First-principles data

- V₂Si₂O₈(OH)₂·H₂O (P1̄): r2SCAN+U+rVV10 shear modulus 22 GPa, Young's modulus 53 GPa
- AgCuO2 (R-3m): r2SCAN shear modulus 42 GPa, Young's modulus 114 GPa
- ScGeTe₃ (P3̄1m): r2SCAN+rVV10 shear modulus 17 GPa, Young's modulus 42 GPa
- La₂Zr₃N₆ (C2/m): r2SCAN shear modulus 91 GPa, Young's modulus 230 GPa
- Sc₁₈Hf₄Zn₄₁ (P1): r2SCAN shear modulus 58 GPa, Young's modulus 143 GPa
- GeTe₂ (P2₁/c): r2SCAN+D4 shear modulus 9 GPa, Young's modulus 21 GPa
- Hf5SiN3 (P63mc): r2SCAN shear modulus 127 GPa, Young's modulus 317 GPa
- Tl(IO3)(SeO4) (P-1): r2SCAN+rVV10 shear modulus 12 GPa, Young's modulus 33 GPa